Relaxed structures from a DFT study of an O vacancy near the interface of SiO2 on Si0.75Ge0.25(110) strained to Si

They can include metastable forms and reference structures, such as a clean host or a free molecule. Learned potentials proposed many of the starting structures, and made any amorphous part.

A periodic cell (Ge24H6O72Si128), relaxed in HSE06:
230
Lattice="10.8886 0 0 0 11.5491 0 -0.1192 0.8476 31.2664" pbc="T T T"
Si 1.489 0.328 0.639
Si 1.496 4.104 0.554
Si 7.957 6.09 0.636
Si 7.925 2.174 0.655
Si 2.852 6.047 0.678
Si 1.456 7.911 0.658
Si 2.721 9.889 0.724
Si 2.888 2.213 0.789
Si 6.699 8.044 0.844
Si 8.052 9.95 0.807
Si 6.616 0.233 0.866
Si 6.678 4.147 0.852
Si -0.004 0.31 2.516
Si 9.492 2.21 2.468
Si 0.011 4.13 2.463
Si 9.488 6.032 2.467
Ge 0.008 7.958 2.577
Si 9.532 9.934 2.615
Si 4.02 6.056 2.712
Si 3.984 9.913 2.707
Si 5.339 0.257 2.795
Si 4.043 2.191 2.797
Ge 5.398 4.134 2.824
Ge 5.388 8.001 2.801
Si 1.234 0.275 4.546
Si 8.158 2.2 4.469
Si 1.282 4.169 4.492
Si 8.201 6.05 4.496
Si 6.784 0.296 4.621
Si 2.666 6.054 4.604
Si 1.297 7.949 4.615
Ge 2.642 9.908 4.647
Ge 8.184 9.91 4.601
Ge 2.608 2.206 4.652
Si 6.859 4.136 4.667
Si 6.825 7.949 4.674
Si 10.853 0.247 6.511
Ge 9.469 2.173 6.478
Ge -0.018 4.156 6.498
Si 4.086 6.047 6.499
Si 9.5 6.094 6.463
Si 5.463 0.26 6.563
Ge 4.081 2.212 6.592
Si 5.475 4.15 6.56
Si -0.024 7.984 6.553
Si 5.438 7.975 6.572
Si 4.088 9.902 6.567
Si 9.515 9.892 6.578
Ge 8.132 6.065 8.421
Ge 1.354 0.268 8.468
Si 6.801 0.267 8.487
Si 2.709 2.224 8.533
Si 8.133 2.191 8.464
Si 1.343 4.109 8.482
Si 6.783 4.103 8.493
Ge 2.724 6.053 8.467
Si 1.345 8 8.475
Si 6.757 8.01 8.523
Si 2.748 9.874 8.502
Si 8.155 9.9 8.496
Si 9.502 2.187 10.383
Si 0.002 4.083 10.413
Si 4.091 6.088 10.418
Ge 9.559 6.063 10.394
Si 0.033 8.023 10.432
Si 9.527 9.9 10.41
Si -0.021 11.819 10.436
Ge 5.416 11.814 10.44
Si 4.023 2.202 10.462
Ge 5.428 4.125 10.458
Si 5.444 7.988 10.476
Si 4.049 9.859 10.467
Si 8.147 2.191 12.304
Ge 2.696 6.065 12.339
Si 1.369 11.801 12.35
Si 2.7 2.185 12.392
Si 1.341 4.099 12.353
Si 6.798 4.091 12.41
Ge 8.151 6.052 12.379
Si 1.328 8.022 12.406
Si 6.759 7.992 12.432
Si 2.732 9.897 12.417
Ge 8.178 9.897 12.384
Si 6.791 11.834 12.394
Ge 9.55 2.216 14.219
Si 4.081 2.167 14.297
Si 5.452 4.067 14.333
Si 0.035 4.152 14.3
Ge 4.124 6.062 14.313
Si 9.558 6.062 14.293
Ge 0.039 11.776 14.334
Si 5.445 11.82 14.319
Si -0.004 7.979 14.353
Si 5.453 8.03 14.397
Si 4.056 9.915 14.39
Si 9.51 9.86 14.369
Si 2.792 2.164 16.244
Ge 8.252 2.19 16.241
Si 1.472 4.095 16.171
Si 2.744 6.032 16.236
Ge 8.132 6.049 16.195
Si 6.802 11.822 16.238
Si 6.788 4.085 16.26
Si 8.119 9.898 16.264
Si 1.368 11.845 16.325
Ge 1.316 7.966 16.374
Si 6.734 8.015 16.387
Si 2.72 9.921 16.369
Si 0.262 4.178 18.138
Si 9.565 5.913 18.069
Si 4.082 6 18.142
Si 4.138 2.18 18.179
Si 9.711 2.315 18.161
Si 5.467 4.104 18.211
Si 9.434 9.946 18.193
Si 5.479 11.804 18.175
Si 10.702 7.948 18.3
Si 5.303 7.966 18.342
Si -0.015 11.79 18.254
Si 4.015 9.997 18.364
O 8.594 2.724 19.3
O 8.571 5.477 19.313
H 3.23 2.163 19.362
O 1.156 4.307 19.54
O 3.149 6.026 19.491
O 6.451 11.741 19.5
O 6.368 4.087 19.606
O 8.54 10.115 19.573
O 0.868 11.551 19.618
O 6.048 7.695 19.805
O 3.17 10.327 19.755
Si 7.961 4.092 19.889
Si 2.068 5.314 20.442
Si 7.423 10.877 20.45
Si 0.399 7.869 20.575
Si 1.805 10.652 20.584
O 1.181 9.223 20.999
O 1.16 6.504 21.058
H 9.987 7.886 21.266
Si 6.049 8.237 21.322
O 6.622 9.745 21.279
O 8.346 4.057 21.427
O 8.055 11.918 21.508
O 2.86 4.523 21.606
O 4.57 8.298 21.995
O 1.92 11.487 21.954
O 6.891 7.254 22.309
O 3.068 2.102 22.597
Si 3.558 3.64 22.767
O 6.509 2.038 22.929
Si 8.585 4.613 22.899
Si 7.621 0.869 22.984
O 9.069 6.166 22.961
Si 2.006 1.019 23.153
Si 5.859 3.414 23.496
O 9.779 3.76 23.549
Si 8.022 7.288 23.486
O 0.615 1.753 23.573
O 7.108 4.471 23.583
Si 4.392 8.395 23.603
O 8.351 8.879 23.658
O 8.935 1.304 23.791
O 6.941 11.192 23.754
O 3.165 9.349 23.986
Si 10.121 2.314 24.185
O 2.982 4.096 24.237
O 4.061 6.918 24.2
O 5.77 8.956 24.253
Si 7.175 9.75 24.397
O 2.555 11.825 24.487
H 0.346 9.181 24.882
O 0.736 10.054 24.872
O 7.801 6.843 25.048
Si 2.326 10.302 24.991
O 5.334 3.291 25.052
Si 3.89 3.836 25.564
Si 3.579 6.733 25.74
O 10.095 2.52 25.8
O 1.976 6.971 25.861
O 7.555 9.98 25.947
O 10.268 7.141 26.128
O 9.029 4.875 26.334
O 3.996 5.276 26.301
Si 8.785 6.471 26.283
H 6.625 0.753 26.488
O 3.228 2.735 26.523
O 2.846 10.062 26.512
O 4.337 7.882 26.569
Si 0.78 7.046 26.942
Si 9.444 3.442 26.962
Si 6.742 10.934 26.989
O 5.29 10.301 27.202
Si 4.051 9.303 27.283
O 8.12 7.041 27.636
O 8.121 2.807 27.654
O 1.378 1.327 27.817
O 0.866 5.788 27.919
O 0.973 8.328 27.889
Si 2.643 2.314 27.955
O 10.469 3.613 28.204
O 7.481 10.922 28.424
O 9.87 12.053 28.569
O 2.161 3.655 28.728
O 9.668 9.457 28.732
O 3.748 1.53 28.839
Si 0.779 4.481 28.836
O 3.847 8.896 28.842
O 7.378 4.968 28.945
Si 7.453 3.373 29.016
Si 7.413 6.564 29
Si 0.542 12.139 28.98
O 5.931 2.868 29.108
O 5.907 7.155 29.083
Si 0.341 9.205 29.07
O 1.106 10.629 29.138
Si 8.921 10.846 29.096
Si 4.753 8.001 29.847
Si 4.793 2.093 29.932
O 8.306 2.935 30.333
O 8.3 7 30.297
O 0.665 1.334 30.413
O 0.537 4.869 30.387
O 0.475 8.536 30.531
O 3.769 6.997 30.653
O 8.822 10.935 30.698
O 5.501 0.933 30.804
O 3.979 3.071 30.928
O 5.504 9.004 30.864
H 3.552 10.758 30.856
H 5.579 5.035 31.006

A periodic cell (Ge48H12O145Si256), relaxed in HSE06:
461
Lattice="10.8886 11.5491 0 -10.8886 11.5491 0 -0.1192 0.8476 31.2664" pbc="T T T"
Si 1.504 4.104 0.554
Si -2.926 6.087 0.642
Si -9.397 11.871 0.639
Si 1.499 11.876 0.643
Si 7.936 13.722 0.65
Si 1.506 15.645 0.556
Si -2.925 17.635 0.636
Si 2.859 6.047 0.68
Si 1.461 7.908 0.668
Si -8.163 9.885 0.724
Si 2.727 9.886 0.727
Si -2.96 13.72 0.662
Si 2.858 17.59 0.681
Si 1.464 19.454 0.657
Si -4.186 8.04 0.848
Si 6.707 8.041 0.848
Si -2.832 9.946 0.808
Si 8.062 9.946 0.811
Si -7.999 13.757 0.792
Si 2.903 13.758 0.79
Si -4.27 11.777 0.868
Si 6.628 11.78 0.868
Si -4.207 15.694 0.853
Si 6.685 15.692 0.852
Si -0.001 0.307 2.516
Si -1.391 2.21 2.468
Si 0.015 4.13 2.463
Si -1.397 6.031 2.473
Si 0.001 11.858 2.517
Si -1.393 13.757 2.471
Si 0.016 15.676 2.462
Si -1.396 17.577 2.467
Ge 0.012 7.958 2.583
Si -1.353 9.932 2.616
Ge 0.014 19.505 2.574
Si -1.351 21.478 2.62
Si 4.025 6.053 2.715
Si -6.903 9.908 2.709
Si 3.99 9.91 2.709
Si 4.025 17.599 2.716
Ge -5.498 7.998 2.804
Ge 5.393 7.999 2.802
Si -5.55 11.802 2.796
Si 5.346 11.803 2.796
Si -6.845 13.736 2.799
Si 4.05 13.735 2.8
Ge -5.488 15.68 2.825
Ge 5.405 15.679 2.825
Si 1.283 4.168 4.493
Si -2.686 6.049 4.501
Si -9.654 11.822 4.547
Si 1.236 11.822 4.548
Si -2.73 13.747 4.47
Si 8.161 13.748 4.47
Si 1.284 15.715 4.491
Si -2.686 17.597 4.495
Si 2.667 6.052 4.604
Si 1.3 7.948 4.619
Ge -8.246 9.905 4.648
Ge -2.703 9.91 4.602
Ge 2.646 9.907 4.648
Ge 8.187 9.909 4.603
Si -4.104 11.843 4.621
Si 6.788 11.844 4.622
Si 2.668 17.6 4.606
Si 1.299 19.495 4.614
Si -4.062 7.949 4.677
Si 6.828 7.948 4.675
Ge -8.281 13.754 4.652
Ge 2.61 13.753 4.652
Si -4.029 15.684 4.668
Si 6.861 15.685 4.67
Si -0.036 0.245 6.512
Ge -1.42 2.17 6.482
Ge -0.019 4.154 6.499
Si 4.084 6.046 6.5
Si -1.389 6.093 6.468
Si -0.036 11.794 6.513
Ge -1.421 13.719 6.478
Ge -0.019 15.702 6.495
Si -1.389 17.641 6.461
Si 4.085 17.595 6.503
Si -5.451 7.974 6.574
Si -0.025 7.983 6.555
Si 5.437 7.974 6.571
Si -6.801 9.901 6.568
Si -1.374 9.891 6.581
Si 4.089 9.902 6.568
Si -5.427 11.809 6.562
Si 5.464 11.81 6.564
Ge -6.809 13.759 6.592
Ge 4.081 13.759 6.593
Si -5.417 15.698 6.559
Si 5.474 15.697 6.561
Si -0.025 19.53 6.551
Si -1.373 21.44 6.58
Ge -2.76 6.065 8.426
Ge -2.762 17.614 8.417
Si 1.339 4.109 8.483
Ge 2.721 6.054 8.467
Si -4.136 8.01 8.526
Si 1.342 8.001 8.477
Si 6.753 8.011 8.522
Si -8.145 9.874 8.502
Si -2.738 9.9 8.497
Si 2.745 9.875 8.502
Si 8.151 9.9 8.495
Ge -9.537 11.818 8.47
Si -4.092 11.816 8.488
Ge 1.351 11.817 8.47
Si 6.799 11.817 8.49
Si -2.76 13.74 8.462
Si 8.131 13.741 8.47
Si -8.182 13.773 8.532
Si 2.707 13.772 8.533
Si -4.109 15.653 8.491
Si 1.34 15.658 8.478
Si 6.78 15.653 8.494
Ge 2.722 17.603 8.471
Si 1.342 19.549 8.473
Si -1.391 2.189 10.392
Si -0.002 4.085 10.415
Ge -1.334 6.064 10.4
Si 4.086 6.089 10.419
Si 0.028 8.024 10.433
Si -1.369 9.901 10.412
Si -10.915 11.82 10.436
Ge -5.479 11.813 10.44
Si -0.028 11.82 10.435
Ge 5.412 11.816 10.443
Si -1.392 13.736 10.38
Si -0.004 15.634 10.404
Ge -1.335 17.613 10.388
Si 4.086 17.638 10.425
Si 0.026 19.573 10.427
Si -1.368 21.452 10.407
Si -5.45 7.987 10.48
Si 5.437 7.989 10.474
Si -6.847 9.859 10.468
Si 4.043 9.862 10.467
Si -6.871 13.751 10.462
Si 4.017 13.752 10.464
Ge -5.466 15.674 10.456
Ge 5.423 15.674 10.458
Ge 2.687 6.067 12.339
Si -2.75 13.74 12.299
Si 8.143 13.744 12.318
Si 1.331 15.651 12.343
Ge 2.687 17.616 12.347
Si 1.332 4.1 12.356
Ge -2.742 6.054 12.387
Si -4.136 7.991 12.436
Si 1.321 8.024 12.406
Si 6.754 7.995 12.428
Si -8.169 9.898 12.416
Ge -2.717 9.898 12.388
Si 2.721 9.902 12.415
Ge 8.171 9.903 12.38
Si -9.53 11.804 12.351
Si -4.105 11.833 12.394
Si 1.357 11.803 12.351
Si 6.785 11.839 12.398
Si -8.198 13.735 12.391
Si 2.687 13.736 12.391
Si -4.096 15.642 12.407
Si 6.792 15.644 12.41
Ge -2.746 17.604 12.371
Si 1.318 19.572 12.4
Ge -1.351 2.22 14.246
Ge -1.349 13.763 14.214
Si 0.027 4.155 14.305
Si -1.34 6.064 14.307
Ge 4.118 6.066 14.31
Si -5.456 11.818 14.317
Ge 0.029 11.776 14.338
Si 5.433 11.831 14.321
Si -6.816 13.716 14.294
Si 4.067 13.723 14.297
Si -5.449 15.617 14.325
Si 5.439 15.621 14.327
Si 0.02 15.703 14.283
Si -1.345 17.614 14.287
Ge 4.11 17.613 14.329
Si -0.017 19.53 14.345
Ge 0.031 23.332 14.337
Si -5.446 8.028 14.399
Si -0.011 7.979 14.354
Si 5.44 8.038 14.387
Si -6.844 9.913 14.387
Si -1.391 9.858 14.376
Si 4.046 9.924 14.385
Si -1.387 21.416 14.364
Si 1.462 15.646 16.145
Si 1.475 4.099 16.168
Ge -2.77 6.048 16.212
Si 2.746 6.037 16.238
Si 8.097 9.916 16.246
Si -4.106 11.813 16.237
Si 6.78 11.836 16.245
Si -8.098 13.716 16.245
Ge -2.664 13.733 16.226
Si 2.785 13.72 16.249
Ge -2.797 17.608 16.171
Si -2.788 9.89 16.27
Si -9.522 11.849 16.324
Si 1.366 11.848 16.326
Ge 8.233 13.752 16.274
Si -4.122 15.633 16.254
Si 6.766 15.641 16.255
Si 2.731 17.582 16.261
Si -4.178 8.005 16.396
Ge 1.318 7.969 16.369
Si 6.714 8.03 16.376
Si -8.175 9.921 16.368
Si 2.719 9.926 16.367
Ge 1.306 19.519 16.362
Si -1.369 17.482 18.033
Si 0.263 4.187 18.131
Si -1.322 5.92 18.078
Si 4.081 6.004 18.149
Si -1.207 13.859 18.136
Si 0.195 15.74 18.066
Si -1.184 2.336 18.192
Si -1.459 9.947 18.188
Si -5.42 11.791 18.182
Si -0.023 11.794 18.248
Si 5.468 11.809 18.193
Si -6.755 13.723 18.185
Si 4.129 13.736 18.191
Si -5.432 15.651 18.215
Si 5.463 15.657 18.214
Si 4.043 17.528 18.194
Si -1.473 21.527 18.164
Si -0.185 7.953 18.288
Si 5.303 7.971 18.345
Si -0.232 19.523 18.251
Si -0.019 23.362 18.251
Si -5.605 7.942 18.362
Si -6.882 9.98 18.366
Si 4.009 9.996 18.368
O -2.31 14.27 19.288
O -2.327 17.028 19.299
O -2.269 5.495 19.361
H -7.668 13.707 19.364
H 3.212 13.724 19.368
O 8.658 14.302 19.394
O 1.158 4.309 19.533
O 3.146 6.034 19.496
O 8.528 10.129 19.549
O -4.445 11.716 19.505
O 6.442 11.754 19.519
O 1.047 15.89 19.483
O -2.339 10.113 19.576
O -10.017 11.591 19.613
O 0.852 11.553 19.619
O -4.526 15.639 19.609
O 6.406 15.646 19.571
O 3.123 17.503 19.554
O -7.741 10.303 19.748
O -4.818 7.671 19.803
O 6.069 7.71 19.799
O 3.152 10.317 19.752
Si -2.911 4.123 19.933
Si -2.931 15.642 19.881
Si 2.065 5.316 20.441
Si 1.919 16.886 20.423
Si -3.466 10.86 20.454
Si 7.429 10.887 20.451
Si 0.298 19.487 20.525
Si 0.385 7.862 20.565
Si 1.787 10.644 20.58
Si -9.097 10.667 20.573
O 1.16 9.217 20.995
O 1.035 18.112 20.987
O 1.108 20.814 20.98
O 1.148 6.5 21.055
H -0.924 7.877 21.24
H -1.01 19.525 21.203
Si -4.802 8.198 21.325
Si 6.08 8.238 21.321
O -4.251 9.715 21.281
O 6.646 9.749 21.29
O -2.53 15.602 21.415
O -2.627 4.132 21.496
O -2.845 11.907 21.514
O 8.09 11.916 21.504
O 2.856 4.521 21.604
O 2.492 16.074 21.681
O -8.929 11.487 21.944
O -6.279 8.238 22.001
O 4.603 8.288 21.998
O 1.912 11.465 21.955
O -3.93 7.227 22.304
O -3.957 18.801 22.298
O -7.744 13.643 22.576
O 2.999 13.659 22.598
O 4.927 15.478 22.572
Si 3.327 15.231 22.746
Si -7.309 15.198 22.758
Si -2.185 4.622 22.947
O -4.389 13.588 22.92
Si -2.288 16.143 22.891
O -1.735 6.184 23.013
Si -3.293 12.405 22.986
Si 7.73 12.392 23.005
O 6.63 13.563 23.032
O -1.788 17.69 22.96
Si -8.79 12.554 23.15
Si 1.978 12.542 23.157
O -0.939 3.749 23.459
Si -2.814 7.3 23.493
Si -5.02 14.97 23.492
O -1.111 15.272 23.547
Si -2.834 18.812 23.483
O 0.736 1.746 23.622
Si -6.469 8.348 23.606
Si 4.432 8.393 23.606
O -2.516 8.899 23.647
O 0.578 13.245 23.585
Si 6.074 14.959 23.604
O -3.765 16.016 23.576
O -3.99 11.178 23.742
O -2.481 20.394 23.675
O -3.55 4.399 23.812
O 7.064 11.169 23.785
O -1.99 12.828 23.817
O 9.072 12.834 23.755
O -7.703 9.3 23.975
O 3.21 9.351 23.99
Si -0.661 2.32 24.17
O 2.99 4.085 24.23
O 4.092 6.918 24.204
O 5.816 8.954 24.243
Si -0.792 13.829 24.198
O 4.079 18.428 24.211
O -5.095 8.916 24.258
O 2.93 15.611 24.276
Si -3.709 9.745 24.39
Si 7.235 9.717 24.416
O -8.214 11.795 24.463
O 2.557 11.813 24.485
H 0.371 20.778 24.826
O 0.782 21.641 24.849
H 0.381 9.142 24.876
O 0.762 10.019 24.86
Si -8.509 10.286 24.974
Si 2.348 10.288 24.989
O -5.545 14.844 25.049
O 5.335 14.823 25.047
O -3.076 18.364 25.042
O -3.057 6.878 25.058
Si -6.991 15.381 25.559
Si 3.892 15.357 25.562
Si 3.6 6.735 25.741
Si 3.59 18.252 25.748
O -0.763 2.56 25.779
O -0.802 14.045 25.81
O 1.998 6.988 25.862
O -3.315 9.992 25.934
O 1.987 18.496 25.864
O 7.586 9.926 25.977
O -0.597 7.167 26.142
O -0.613 18.672 26.127
O -1.824 4.9 26.336
O 4 5.272 26.298
Si -2.079 6.494 26.293
O -1.853 16.406 26.34
O 4.004 16.793 26.305
Si -2.095 18.002 26.283
O -8.012 10.037 26.501
O 2.861 10.054 26.514
H -4.28 12.296 26.496
H 6.687 12.272 26.473
O 3.258 14.247 26.529
O -7.651 14.279 26.519
O -6.538 7.848 26.581
O 4.364 7.88 26.571
Si 0.806 7.055 26.948
Si 0.787 18.582 26.939
Si -1.421 3.46 26.952
Si -4.136 10.926 26.986
Si 6.772 10.908 26.992
Si -1.441 14.975 26.971
O -5.573 10.263 27.206
O 5.305 10.307 27.191
Si -6.819 9.275 27.284
Si 4.071 9.303 27.283
O -2.753 7.05 27.647
O 8.142 14.369 27.638
O -2.763 18.578 27.633
O -2.764 14.344 27.666
O -9.503 12.874 27.814
O 1.39 12.864 27.822
O 0.893 5.784 27.91
O 1.001 8.325 27.91
O 0.869 17.331 27.927
O 0.981 19.871 27.878
Si 2.657 13.847 27.959
Si -8.236 13.858 27.952
O -0.402 3.616 28.201
O -0.408 15.147 28.206
O -3.393 10.918 28.418
O 7.489 10.905 28.439
O -1.006 12.048 28.574
O 9.878 12.043 28.569
O 2.177 3.649 28.728
O -1.205 9.453 28.733
O 2.175 15.196 28.718
O -1.208 20.997 28.736
Si 0.798 4.482 28.833
O -7.037 8.883 28.844
O 3.866 8.9 28.841
O -7.131 13.071 28.836
Si 0.79 16.018 28.835
O -3.502 4.967 28.939
O 3.758 13.066 28.852
Si -3.464 6.564 29.005
Si -10.337 12.132 28.977
Si 0.552 12.135 28.988
Si -3.432 14.917 29.024
Si 7.467 14.921 29.006
O -3.501 16.512 28.951
Si -3.467 18.108 29.001
O -4.971 7.152 29.09
Si 0.354 9.202 29.082
Si -1.956 10.84 29.096
Si 8.934 10.836 29.104
O -4.955 14.418 29.115
O 5.947 14.406 29.099
O -4.973 18.699 29.086
Si 0.355 20.745 29.064
O 1.118 22.172 29.13
O 1.117 10.627 29.156
Si 4.764 8 29.849
Si -6.128 7.993 29.853
Si -6.091 13.636 29.934
Si 4.81 13.638 29.933
O -2.579 6.994 30.304
O -2.578 14.479 30.341
O 8.317 14.484 30.326
O -2.581 18.547 30.298
O 0.553 4.872 30.382
O -10.215 12.875 30.411
O 0.674 12.886 30.418
O 0.55 16.4 30.388
O 0.476 8.532 30.543
O 0.494 20.075 30.524
O 3.774 7.001 30.654
O -2.063 10.929 30.699
O 8.838 10.93 30.706
O 3.778 18.537 30.659
O -5.381 12.477 30.804
O 5.516 12.478 30.805
O -5.382 9 30.869
O 5.515 9.002 30.866
H -7.332 10.757 30.857
H 3.558 10.754 30.86
O -6.908 14.61 30.93
O 3.997 14.617 30.929
H -5.305 16.578 31.008
H 5.589 16.582 31.005
